| compound | case | method | remark | E_seg relative to a substitutional site in bulk MoSi2 (negative if bound) [eV] |
|---|---|---|---|---|
| S substituting for Mo at the tetragonal MoSi2(110)/N-terminated TiN(111) coincidence interface | Mo-site substitutional solute 0.5 Å off the interface plane, 1 solute per 0.71 nm², 4:9 surface-cell ratio, 0.1° in-plane rotation, TiN under 0.9% and 0.6% strain | r2SCAN | not checked against measurements; an idealized interface, with no sites tried inside the TiN; the solute relaxes over 1 Å off that site | -5.22 |